Simulation summary

solid Ga2(C7H16NO2)2(Me)4 (C7H16NO2 has SMILES COCCNCC(C)(C)[O-]) (hypothetical molecular crystal built by substitution into the Al analogue's structure, P1̄, 2 f.u. per primitive cell) was studied in rev-vdW-DF2, where its mean Ga-O bond length equals 2.045 Å, its mean Ga-C bond length equals 1.989 Å, its mean Ga-N bond length equals 2.364 Å, its shortest intermolecular H···H distance equals 2.21 Å, its closest intermolecular C···H contact equals 2.84 Å and its closest intermolecular O···H contact equals 2.65 Å.